Relaxed structures from a DFT study of Hf on Al's site next to Zn on Al's site in Al2O3 (R-3c)

They can include metastable forms and reference structures, such as a clean host or a free molecule. Learned potentials proposed many of the starting structures, and made any amorphous part.

A periodic cell (Al74HfO114Zn, charge +1, net moment 1 μB), relaxed in HSE06:
190
Lattice="4.7529 10.9763 -4.3267 7.1293 -9.6043 -4.3267 -11.8822 -1.372 -4.3267" pbc="T T T"
O -0.73 -1.488 -11.9
O 1.65 0.114 -11.899
O -0.915 1.371 -11.902
Al -0.001 -0.006 -11.072
Al 0.002 -2.747 -10.578
Al -2.38 1.375 -10.58
Al 2.374 1.375 -10.573
O 5.491 1.258 -9.76
O 0.916 4.128 -9.76
O -1.641 -5.37 -9.734
O -3.824 -4.118 -9.738
O 0.924 -4.113 -9.728
O -1.646 -2.856 -9.738
O 3.107 -2.862 -9.74
O -4.023 -1.265 -9.744
O 0.727 -1.261 -9.749
O 5.482 -1.262 -9.739
O -1.464 -0.006 -9.747
O 3.295 0.005 -9.727
O -4.021 1.258 -9.732
O 0.726 1.257 -9.725
O -1.654 2.857 -9.742
O 3.098 2.853 -9.729
O -3.833 4.109 -9.731
O -1.654 5.377 -9.736
Al -4.755 -5.48 -8.889
Al 0.003 -5.482 -8.886
Al -2.388 -1.382 -8.902
Al 2.391 -1.39 -8.935
Al 7.138 -1.374 -8.903
Al -4.749 2.739 -8.891
Al 4.766 2.742 -8.916
Al -0.013 2.768 -8.911
Al -2.374 6.854 -8.888
Al -0.062 0.008 -8.452
Al -4.754 -8.224 -8.396
Al -2.374 -4.119 -8.415
Al 2.378 -4.123 -8.419
Al -4.742 0.006 -8.414
Al 4.78 -0.02 -8.426
Al 9.507 0 -8.415
Al -2.39 4.122 -8.413
Al 2.377 4.139 -8.428
Al -4.759 8.227 -8.394
O -0.925 -9.604 -7.572
O -3.104 -8.347 -7.572
O -0.73 -6.75 -7.574
O -5.486 -6.747 -7.568
O -3.297 -5.484 -7.579
O 1.455 -5.483 -7.57
O -5.482 -4.233 -7.571
O -0.726 -4.227 -7.572
O 4.016 -4.222 -7.57
O -3.099 -2.638 -7.576
O 1.642 -2.62 -7.566
O 6.404 -2.632 -7.578
O -5.637 -1.397 -7.578
O -0.928 -1.371 -7.578
O 3.83 -1.381 -7.581
O 8.591 -1.37 -7.577
O 1.591 -0.214 -7.595
O -3.106 -0.115 -7.578
O 6.418 -0.121 -7.578
O -5.465 1.491 -7.565
O -0.749 1.486 -7.586
O 4.152 1.483 -7.605
O 8.783 1.484 -7.573
O -3.299 2.748 -7.57
O 1.365 2.844 -7.609
O 6.237 2.752 -7.571
O -5.479 4.004 -7.567
O -0.763 4.025 -7.569
O 4.03 4.006 -7.586
O 8.783 4.004 -7.572
O -7.85 5.596 -7.57
O -3.11 5.605 -7.572
O 1.646 5.612 -7.578
O -5.674 6.856 -7.562
O -0.926 6.863 -7.572
O -3.107 8.126 -7.571
Zn 2.384 1.4 -6.878
Al -7.127 -6.863 -6.727
Al -2.383 -6.854 -6.736
Al 2.373 -6.859 -6.727
Al -4.739 -2.761 -6.729
Al 4.764 -2.75 -6.735
Al -0.015 -2.742 -6.727
Al 9.514 -2.726 -6.731
Al -7.08 1.414 -6.688
Al -2.388 1.371 -6.734
Al 7.14 1.365 -6.735
Al -4.753 5.487 -6.732
Al -0.003 5.494 -6.737
Al 4.751 5.488 -6.738
Al -2.368 9.608 -6.737
Al 2.381 -9.599 -6.253
Al -4.76 -5.487 -6.254
Al -2.396 -1.38 -6.263
Al 7.148 -1.382 -6.265
Al -0.03 2.756 -6.275
Al 4.788 2.751 -6.281
Al -2.372 6.858 -6.254
Al 2.372 6.877 -6.265
Al -0.001 -5.486 -6.249
Al 4.734 -5.478 -6.246
Al -7.092 -1.382 -6.221
Al 2.404 -1.409 -6.234
Al -9.52 2.778 -6.224
Al -4.736 2.754 -6.248
Al 7.127 6.835 -6.244
O 3.107 -8.118 -5.409
O 0.923 -6.858 -5.414
O 5.663 -6.857 -5.403
O -1.65 -5.596 -5.414
O 3.099 -5.601 -5.404
O 7.846 -5.593 -5.386
O -8.779 -4.019 -5.398
O -4.026 -4.005 -5.414
O 0.728 -4.003 -5.408
O 5.479 -4.012 -5.406
O -6.203 -2.754 -5.401
O 3.305 -2.765 -5.4
O -1.457 -2.742 -5.417
O -8.777 -1.48 -5.424
O -4.03 -1.488 -5.411
O 0.729 -1.485 -5.408
O 5.509 -1.517 -5.417
O 3.189 0.013 -5.389
O -6.39 0.117 -5.384
O -1.692 0.102 -5.416
O 0.8 1.341 -5.403
O -8.591 1.37 -5.427
O -3.837 1.377 -5.406
O 5.685 1.369 -5.405
O -6.395 2.641 -5.403
O -1.661 2.634 -5.406
O 3.135 2.735 -5.425
O -4.024 4.233 -5.406
O 0.72 4.234 -5.408
O 5.485 4.23 -5.409
O -1.459 5.493 -5.404
O 3.306 5.522 -5.419
O 5.484 6.744 -5.405
O 0.727 6.75 -5.417
O 3.102 8.346 -5.411
O 0.921 9.605 -5.414
Al 4.747 -8.233 -4.562
Al -2.38 -4.111 -4.575
Al 2.372 -4.127 -4.558
Al -0.101 -0.058 -4.576
Al 4.853 -0.058 -4.574
Al -9.506 0 -4.557
Al -4.744 -0.001 -4.561
Al -2.379 4.121 -4.566
Al 2.364 4.228 -4.579
Al 4.746 8.22 -4.561
Al 2.385 -6.86 -4.088
Al -0.001 -2.761 -4.082
Al 4.751 -2.767 -4.081
Al -4.755 -2.745 -4.088
Al -7.123 1.369 -4.068
Al -2.392 1.386 -4.085
Al -0.015 5.496 -4.089
Al 4.769 5.49 -4.09
Hf 2.372 1.358 -4.03
O -0.923 -4.118 -3.252
O -3.11 -2.855 -3.251
O -0.767 -1.282 -3.252
O 1.65 5.418 -3.253
O 1.648 -5.384 -3.244
O 3.828 -4.125 -3.238
O 1.647 -2.877 -3.238
O -5.476 -1.262 -3.25
O 4.038 -1.266 -3.229
O 1.381 -0.141 -3.193
O -3.3 0.006 -3.244
O -0.733 1.249 -3.236
O -5.477 1.266 -3.241
O 4.177 1.263 -3.199
O -3.11 2.863 -3.241
O 1.568 2.984 -3.205
O -0.94 4.127 -3.239
O 3.822 4.112 -3.249
Al -2.399 -1.376 -2.404
Al 2.393 -1.443 -2.357
Al -0.066 2.763 -2.363
Al -0.026 -0.031 -1.893
O 0.918 -1.389 -1.054
O -1.658 -0.113 -1.076
O 0.732 1.479 -1.099

A periodic cell (Al74HfO114Zn), relaxed in HSE06:
190
Lattice="4.7529 10.9763 -4.3267 7.1293 -9.6043 -4.3267 -11.8822 -1.372 -4.3267" pbc="T T T"
O -0.733 -1.486 -11.904
O 1.649 0.114 -11.898
O -0.915 1.371 -11.898
Al 0 -0.009 -11.057
Al 0.001 -2.752 -10.582
Al -2.374 1.374 -10.575
Al 2.376 1.372 -10.57
O 0.717 -1.275 -9.765
O 5.498 1.259 -9.765
O 0.913 4.132 -9.765
O -1.646 -5.37 -9.728
O -3.826 -4.117 -9.738
O 0.919 -4.124 -9.738
O -1.648 -2.858 -9.739
O 3.101 -2.861 -9.741
O -4.02 -1.263 -9.744
O 5.486 -1.26 -9.741
O -1.458 -0.005 -9.741
O 3.297 0.003 -9.726
O -4.016 1.261 -9.729
O 0.73 1.259 -9.726
O -1.652 2.861 -9.741
O 3.101 2.854 -9.726
O -3.832 4.113 -9.732
O -1.656 5.382 -9.738
Al -4.756 -5.48 -8.889
Al 0.002 -5.486 -8.887
Al -2.381 -1.378 -8.9
Al 2.361 -1.391 -8.905
Al 7.136 -1.372 -8.9
Al -4.75 2.742 -8.894
Al 4.777 2.74 -8.905
Al -0.009 2.767 -8.905
Al -2.376 6.857 -8.887
Al -4.752 -8.225 -8.397
Al -2.375 -4.119 -8.414
Al 2.376 -4.131 -8.411
Al -4.742 0.007 -8.415
Al -0.025 -0.014 -8.421
Al 4.776 -0.014 -8.421
Al 9.507 0.003 -8.415
Al -2.39 4.124 -8.411
Al 2.377 4.144 -8.421
Al -4.76 8.229 -8.397
O -0.924 -9.605 -7.572
O -3.103 -8.346 -7.572
O -0.732 -6.754 -7.571
O -5.486 -6.746 -7.569
O -3.298 -5.483 -7.578
O 1.453 -5.499 -7.572
O -5.484 -4.233 -7.571
O -0.729 -4.234 -7.572
O 4.023 -4.23 -7.571
O 1.648 -2.685 -7.567
O -3.106 -2.641 -7.577
O 6.405 -2.633 -7.577
O -5.637 -1.395 -7.578
O -0.939 -1.386 -7.578
O 3.839 -1.387 -7.589
O 8.593 -1.369 -7.577
O 1.582 -0.262 -7.61
O -3.106 -0.114 -7.577
O 6.422 -0.12 -7.578
O -5.468 1.491 -7.566
O -0.745 1.484 -7.589
O 4.188 1.502 -7.61
O 8.784 1.486 -7.572
O -3.299 2.747 -7.571
O 6.253 2.77 -7.567
O 1.358 2.876 -7.61
O -5.475 4.006 -7.568
O -0.773 4.031 -7.567
O 4.034 4.019 -7.589
O 8.789 4.008 -7.572
O -7.851 5.6 -7.572
O -3.113 5.608 -7.572
O 1.645 5.622 -7.578
O -5.674 6.854 -7.569
O -0.927 6.864 -7.572
O -3.107 8.127 -7.571
Zn 2.376 1.372 -7.046
Al -7.127 -6.861 -6.726
Al -2.385 -6.856 -6.731
Al 2.374 -6.862 -6.726
Al -4.743 -2.759 -6.729
Al -0.001 -2.751 -6.735
Al 4.755 -2.747 -6.735
Al 9.513 -2.727 -6.729
Al -7.09 1.41 -6.694
Al -2.381 1.371 -6.735
Al 7.135 1.375 -6.735
Al -4.754 5.491 -6.726
Al -0.006 5.492 -6.735
Al 4.754 5.492 -6.735
Al -2.369 9.609 -6.731
Al 2.382 -9.6 -6.255
Al -4.76 -5.485 -6.255
Al -2.391 -1.385 -6.265
Al 2.376 -1.387 -6.275
Al 7.148 -1.378 -6.265
Al -0.013 2.751 -6.275
Al 4.765 2.752 -6.275
Al 2.372 6.879 -6.265
Al -0.001 -5.492 -6.248
Al 4.738 -5.479 -6.249
Al -7.1 -1.378 -6.227
Al -9.516 2.773 -6.227
Al -4.738 2.752 -6.249
Al 7.128 6.843 -6.249
Al -2.38 6.862 -6.248
O 3.112 -8.118 -5.411
O 0.927 -6.86 -5.414
O 5.666 -6.855 -5.401
O -1.652 -5.595 -5.414
O 3.101 -5.599 -5.406
O 7.848 -5.59 -5.384
O -8.779 -4.014 -5.401
O -4.028 -4.004 -5.413
O 0.723 -4.013 -5.403
O 5.479 -4.011 -5.406
O -6.204 -2.75 -5.402
O 3.301 -2.756 -5.408
O -1.461 -2.748 -5.417
O -8.777 -1.481 -5.417
O -4.029 -1.488 -5.412
O 0.719 -1.497 -5.402
O 5.514 -1.517 -5.413
O 3.206 -0.001 -5.4
O -6.389 0.115 -5.385
O -1.695 0.099 -5.414
O 0.772 1.34 -5.4
O -8.588 1.372 -5.417
O -3.837 1.377 -5.406
O 5.69 1.372 -5.402
O -6.393 2.636 -5.401
O -1.661 2.635 -5.408
O 3.15 2.777 -5.4
O -4.023 4.229 -5.406
O 0.72 4.242 -5.402
O 5.488 4.237 -5.408
O -1.461 5.496 -5.403
O 3.309 5.534 -5.414
O 0.727 6.755 -5.417
O 5.487 6.75 -5.406
O 3.102 8.349 -5.412
O 0.922 9.606 -5.413
Al 4.75 -8.231 -4.56
Al -2.38 -4.11 -4.574
Al 2.372 -4.118 -4.567
Al -0.097 -0.053 -4.575
Al 4.847 -0.057 -4.575
Al -9.506 0 -4.558
Al -4.745 -0.002 -4.563
Al -2.376 4.12 -4.567
Al 2.378 4.226 -4.575
Al 4.747 8.226 -4.563
Al 2.389 -6.852 -4.085
Al 0 -2.757 -4.089
Al 4.747 -2.762 -4.086
Al -4.756 -2.744 -4.088
Al -7.124 1.368 -4.07
Al -2.389 1.385 -4.086
Hf 2.376 1.372 -4.127
Al -0.012 5.494 -4.089
Al 4.77 5.492 -4.086
O -0.923 -4.113 -3.25
O -3.111 -2.85 -3.25
O -5.476 -1.263 -3.251
O -0.766 -1.281 -3.251
O 1.65 5.42 -3.251
O 1.651 -5.376 -3.244
O 3.83 -4.122 -3.241
O 1.648 -2.871 -3.239
O 4.042 -1.269 -3.224
O 1.385 -0.118 -3.195
O -3.301 0.005 -3.245
O -0.744 1.25 -3.225
O -5.476 1.263 -3.242
O 4.162 1.258 -3.195
O -3.109 2.86 -3.241
O 1.581 2.976 -3.195
O -0.935 4.124 -3.239
O 3.831 4.135 -3.224
Al -2.395 -1.374 -2.403
Al 2.389 -1.425 -2.367
Al -0.053 2.759 -2.367
Al -0.021 -0.023 -1.9
O 0.917 -1.385 -1.058
O -1.657 -0.112 -1.075
O 0.729 1.481 -1.09

A periodic cell (Al74HfO114Zn, charge -1, net moment 1 μB), relaxed in HSE06:
190
Lattice="4.7529 10.9763 -4.3267 7.1293 -9.6043 -4.3267 -11.8822 -1.372 -4.3267" pbc="T T T"
O -0.731 -1.48 -11.891
O 1.647 0.114 -11.898
O -0.924 1.378 -11.893
Al -0.002 0 -11.058
Al 0.005 -2.743 -10.575
Al -2.375 1.374 -10.573
Al 2.377 1.37 -10.585
O 3.298 -0.006 -9.754
O 5.485 1.259 -9.754
O -1.649 -5.361 -9.712
O -3.836 -4.087 -9.696
O 0.919 -4.117 -9.729
O 3.092 -2.853 -9.74
O -1.641 -2.848 -9.731
O -4.005 -1.262 -9.745
O 0.727 -1.258 -9.737
O 5.483 -1.258 -9.743
O -1.454 0.001 -9.738
O -4.014 1.263 -9.733
O 0.727 1.262 -9.74
O -1.651 2.858 -9.745
O 3.103 2.856 -9.746
O -3.826 4.114 -9.735
O 0.922 4.118 -9.737
O -1.655 5.382 -9.732
Al -4.758 -5.473 -8.878
Al -0.002 -5.49 -8.891
Al -2.369 -1.372 -8.893
Al 2.377 -1.369 -8.902
Al 7.132 -1.383 -8.892
Al -4.751 2.745 -8.887
Al -0.004 2.75 -8.903
Al 4.75 2.738 -8.913
Al -2.377 6.862 -8.889
Al -4.749 -8.217 -8.387
Al -2.374 -4.119 -8.408
Al 2.369 -4.113 -8.415
Al -4.743 -0.005 -8.413
Al 0.001 0.005 -8.416
Al 4.763 -0.013 -8.432
Al 9.51 0.001 -8.414
Al -2.383 4.121 -8.418
Al 2.383 4.118 -8.411
Al -4.764 8.233 -8.408
O -0.923 -9.606 -7.576
O -3.102 -8.346 -7.565
O -0.728 -6.751 -7.57
O -3.299 -5.48 -7.553
O 1.453 -5.486 -7.568
O -5.486 -4.234 -7.561
O -0.725 -4.228 -7.567
O 4.004 -4.22 -7.563
O -3.086 -2.635 -7.563
O 1.643 -2.633 -7.575
O 6.4 -2.629 -7.572
O -5.608 -1.415 -7.586
O -0.916 -1.367 -7.574
O 3.837 -1.389 -7.597
O 8.585 -1.354 -7.567
O -3.099 -0.115 -7.575
O 1.658 -0.116 -7.594
O 6.407 -0.115 -7.579
O -5.439 1.492 -7.562
O -0.754 1.488 -7.6
O 4.05 1.469 -7.635
O 8.783 1.486 -7.573
O 1.448 2.746 -7.589
O 6.228 2.736 -7.583
O -3.291 2.753 -7.57
O -5.477 4.006 -7.568
O -0.746 4.007 -7.6
O 4.05 4.02 -7.602
O 8.773 4.005 -7.57
O -7.848 5.609 -7.562
O -3.113 5.604 -7.577
O 1.65 5.594 -7.562
O -5.67 6.863 -7.555
O -0.928 6.859 -7.572
O -3.107 8.124 -7.577
O -5.491 -6.746 -7.547
Al 2.407 1.37 -6.774
Al -7.133 -6.862 -6.726
Al -2.377 -6.857 -6.73
Al 2.37 -6.861 -6.731
Al -4.732 -2.76 -6.729
Al -0.004 -2.745 -6.73
Al 4.756 -2.741 -6.736
Al 9.507 -2.717 -6.719
Al -7.077 1.404 -6.703
Al -2.387 1.369 -6.733
Al 7.145 1.359 -6.731
Al -4.757 5.488 -6.731
Al -0.022 5.482 -6.721
Al 4.761 5.514 -6.735
Al -2.375 9.606 -6.739
Al -2.381 -1.377 -6.253
Al 2.378 -1.388 -6.264
Al 7.136 -1.375 -6.251
Al -0.037 2.736 -6.277
Al 4.813 2.747 -6.291
Al -9.529 2.801 -6.29
Al 2.377 6.882 -6.257
Al 2.374 -9.6 -6.25
Al -4.758 -5.492 -6.242
Al 0 -5.487 -6.25
Al 4.725 -5.467 -6.248
Al -7.094 -1.368 -6.244
Al -4.737 2.754 -6.246
Al -2.389 6.866 -6.249
Al 7.138 6.856 -6.247
O 3.202 2.575 -5.567
O 3.152 0.053 -5.461
O 0.829 1.316 -5.506
O 3.398 5.625 -5.452
O 3.103 -8.119 -5.405
O 0.923 -6.863 -5.415
O 5.642 -6.848 -5.391
O -1.65 -5.6 -5.412
O 3.094 -5.597 -5.404
O -8.771 -4.003 -5.409
O -4.024 -4.01 -5.403
O 0.729 -4.008 -5.412
O 5.472 -3.999 -5.399
O 3.295 -2.751 -5.409
O -6.202 -2.747 -5.403
O -1.461 -2.749 -5.422
O -8.779 -1.482 -5.42
O -4.019 -1.49 -5.4
O 0.718 -1.498 -5.419
O 5.491 -1.494 -5.414
O -6.378 0.112 -5.372
O -1.675 0.105 -5.41
O -8.585 1.371 -5.417
O -3.835 1.371 -5.404
O 5.712 1.359 -5.427
O -6.375 2.633 -5.383
O -1.676 2.629 -5.412
O -4.026 4.235 -5.404
O 0.57 4.232 -5.439
O 5.497 4.228 -5.413
O -1.497 5.516 -5.402
O 0.731 6.747 -5.409
O 5.527 6.765 -5.4
O 3.099 8.36 -5.403
O 0.913 9.604 -5.409
O 7.83 -5.583 -5.339
Zn 2.38 4.16 -4.779
Al 4.745 -8.231 -4.556
Al -2.371 -4.118 -4.567
Al 2.369 -4.115 -4.562
Al -9.512 0.007 -4.58
Al -4.744 -0.003 -4.556
Al -0.041 -0.029 -4.572
Al 4.796 -0.014 -4.576
Al -2.376 4.13 -4.565
Al 4.752 8.212 -4.558
Al 2.376 -6.859 -4.09
Al -4.757 -2.749 -4.086
Al -0.003 -2.74 -4.089
Al 4.749 -2.746 -4.087
Al -7.129 1.367 -4.083
Al -2.385 1.38 -4.088
Al 0.022 5.473 -4.067
Al 4.735 5.471 -4.081
Hf 2.336 1.458 -3.971
O -0.918 -4.102 -3.276
O -0.802 -1.291 -3.256
O 1.655 -5.381 -3.247
O 3.833 -4.118 -3.242
O -3.118 -2.863 -3.242
O 1.65 -2.876 -3.246
O -5.477 -1.267 -3.243
O 4.033 -1.261 -3.245
O 1.318 -0.192 -3.206
O -3.307 0.006 -3.24
O 4.262 1.249 -3.208
O -5.482 1.261 -3.233
O -0.743 1.26 -3.239
O -3.118 2.859 -3.242
O -0.966 4.133 -3.224
O 3.878 4.12 -3.181
O 1.606 5.467 -3.165
O 1.499 2.987 -3.086
Al -2.405 -1.377 -2.401
Al 2.383 -1.401 -2.387
Al -0.091 2.765 -2.333
Al -0.025 -0.041 -1.908
O -1.665 -0.108 -1.075
O 0.7 1.464 -1.064
O 0.911 -1.393 -1.041

A periodic cell (Al74HfO114Zn, charge +1, net moment 1 μB), relaxed in DD-r2SCAN (32.2% exact exchange):
190
Lattice="4.7188 10.8976 -4.2966 7.0782 -9.5354 -4.2966 -11.797 -1.3622 -4.2966" pbc="T T T"
O -0.728 -1.478 -11.824
O 1.639 0.112 -11.817
O -0.907 1.361 -11.819
Al -0.001 -0.012 -11.01
Al -0.002 -2.732 -10.51
Al -2.369 1.368 -10.512
Al 2.356 1.368 -10.5
O -1.63 -5.328 -9.659
O -3.799 -4.087 -9.669
O 0.918 -4.081 -9.655
O -1.636 -2.834 -9.671
O 3.088 -2.849 -9.675
O -3.999 -1.257 -9.676
O 0.714 -1.257 -9.694
O 5.437 -1.253 -9.668
O -1.469 -0.012 -9.69
O 5.45 1.247 -9.692
O -3.992 1.25 -9.663
O -1.64 2.834 -9.674
O 3.077 2.833 -9.661
O -3.804 4.08 -9.661
O 0.909 4.098 -9.691
O -1.64 5.339 -9.667
O 3.257 0.005 -9.648
O 0.719 1.24 -9.649
Al 2.373 -1.397 -8.898
Al -4.719 -5.441 -8.825
Al 0.003 -5.443 -8.82
Al -2.384 -1.38 -8.841
Al 7.084 -1.364 -8.84
Al -4.715 2.721 -8.828
Al 4.733 2.719 -8.843
Al -0.012 2.752 -8.843
Al -2.356 6.804 -8.826
Al -2.357 -4.091 -8.356
Al 2.362 -4.098 -8.363
Al -4.711 0.009 -8.355
Al -0.109 0.01 -8.426
Al 4.743 -0.014 -8.36
Al 9.434 0 -8.36
Al -2.371 4.091 -8.354
Al 2.359 4.106 -8.366
Al -4.719 -8.164 -8.338
Al -4.724 8.167 -8.34
O 1.537 -0.256 -7.567
O 4.122 1.474 -7.553
O 1.356 2.815 -7.561
O -0.918 -9.537 -7.515
O -3.082 -8.287 -7.515
O -5.446 -6.699 -7.514
O -0.724 -6.701 -7.518
O -3.271 -5.444 -7.523
O 1.446 -5.438 -7.512
O -5.441 -4.203 -7.517
O -0.72 -4.192 -7.517
O 3.984 -4.189 -7.516
O -3.078 -2.62 -7.522
O 1.626 -2.575 -7.513
O 6.358 -2.615 -7.527
O -5.594 -1.388 -7.524
O -0.923 -1.359 -7.53
O 3.795 -1.371 -7.524
O 8.529 -1.359 -7.524
O -3.085 -0.114 -7.526
O 6.37 -0.121 -7.524
O -5.427 1.481 -7.51
O -0.75 1.471 -7.538
O 8.717 1.474 -7.523
O -3.275 2.728 -7.515
O 6.194 2.737 -7.515
O -5.439 3.977 -7.511
O -0.758 3.995 -7.516
O 3.999 3.98 -7.529
O 8.721 3.977 -7.519
O -7.794 5.558 -7.515
O -3.087 5.565 -7.52
O 1.635 5.571 -7.524
O -5.631 6.806 -7.51
O -0.917 6.813 -7.518
O -3.086 8.069 -7.514
Zn 2.384 1.415 -6.818
Al -7.074 -6.814 -6.677
Al -2.364 -6.805 -6.684
Al 2.356 -6.81 -6.676
Al -4.705 -2.742 -6.679
Al -0.02 -2.719 -6.676
Al 4.738 -2.734 -6.688
Al 9.444 -2.706 -6.683
Al -2.373 1.362 -6.683
Al 7.083 1.358 -6.688
Al -4.718 5.446 -6.687
Al 4.717 5.449 -6.686
Al -0.001 5.451 -6.688
Al -2.348 9.54 -6.687
Al -7.031 1.406 -6.639
Al 2.363 -9.531 -6.209
Al -4.724 -5.448 -6.21
Al 0 -5.447 -6.202
Al 4.7 -5.44 -6.202
Al -7.04 -1.37 -6.178
Al -2.381 -1.367 -6.218
Al 2.414 -1.419 -6.161
Al 7.095 -1.371 -6.223
Al -4.703 2.734 -6.203
Al -0.023 2.732 -6.23
Al 4.745 2.735 -6.227
Al -9.448 2.761 -6.179
Al -2.35 6.807 -6.214
Al 2.355 6.828 -6.221
Al 7.078 6.787 -6.198
O 3.085 -8.061 -5.371
O 0.915 -6.809 -5.374
O 5.623 -6.807 -5.364
O -1.637 -5.554 -5.375
O 3.078 -5.561 -5.364
O -8.714 -3.989 -5.361
O -3.995 -3.976 -5.375
O 0.726 -3.97 -5.371
O 5.443 -3.985 -5.368
O 3.288 -2.758 -5.355
O -6.16 -2.734 -5.363
O -1.445 -2.718 -5.379
O -8.713 -1.469 -5.384
O -4.001 -1.476 -5.372
O 0.733 -1.467 -5.379
O 5.468 -1.507 -5.379
O 3.169 0.014 -5.362
O -1.679 0.1 -5.377
O 0.795 1.324 -5.375
O -8.529 1.361 -5.383
O -3.809 1.368 -5.366
O 5.644 1.36 -5.365
O -6.346 2.623 -5.359
O -1.647 2.615 -5.368
O 3.124 2.735 -5.358
O -3.994 4.201 -5.367
O 0.718 4.204 -5.368
O 5.449 4.204 -5.367
O -1.449 5.452 -5.366
O 3.285 5.49 -5.376
O 0.721 6.704 -5.38
O 5.448 6.7 -5.366
O 3.079 8.287 -5.375
O 0.912 9.535 -5.376
O 7.791 -5.551 -5.345
O -6.343 0.116 -5.343
Al 4.713 -8.174 -4.532
Al -2.362 -4.082 -4.541
Al 2.355 -4.105 -4.518
Al -0.095 -0.051 -4.544
Al 4.818 -0.056 -4.54
Al -9.437 0 -4.524
Al -4.71 0 -4.526
Al -2.359 4.09 -4.533
Al 2.358 4.197 -4.544
Al 4.711 8.162 -4.531
Al 2.367 -6.813 -4.056
Al -4.72 -2.725 -4.059
Al 0.001 -2.74 -4.051
Al -2.373 1.376 -4.055
Al -0.01 5.454 -4.062
Al 4.734 5.451 -4.057
Al 4.721 -2.749 -4.049
Al -7.072 1.36 -4.038
Hf 2.357 1.364 -4.011
O 1.637 -5.345 -3.22
O -0.914 -4.088 -3.23
O 3.803 -4.097 -3.211
O 1.637 -2.854 -3.216
O -3.087 -2.834 -3.229
O -5.436 -1.254 -3.226
O -0.76 -1.273 -3.233
O 4.009 -1.259 -3.209
O 1.372 -0.138 -3.174
O -3.276 0.006 -3.221
O -0.728 1.243 -3.211
O -5.438 1.258 -3.216
O 4.15 1.251 -3.172
O -3.088 2.843 -3.217
O 1.554 2.968 -3.174
O -0.934 4.099 -3.215
O 3.799 4.097 -3.206
O 1.638 5.383 -3.229
Al -2.38 -1.366 -2.387
Al 2.376 -1.428 -2.342
Al -0.064 2.745 -2.344
Al -0.024 -0.029 -1.884
O -1.646 -0.112 -1.07
O 0.728 1.468 -1.089
O 0.912 -1.378 -1.048
